We ran r2SCAN meta-GGA on hexagonal Ti4AsPN2 in P-6m2 and found that its density of electronic states at εF is 0.26 per eV per atom.
When cubic GaZnNiCo in F-43m is calculated with r2SCAN meta-GGA, the density of electronic states at εF is 0.27 per eV per atom.
When monoclinic Pu2Rb5F12 in C2/m is calculated with r2SCAN+U, the density of electronic states at εF is 0.50 per eV per atom.
When SrMgCu in Immm is calculated with r2SCAN meta-GGA, the density of electronic states at εF is 0.57 per eV per atom.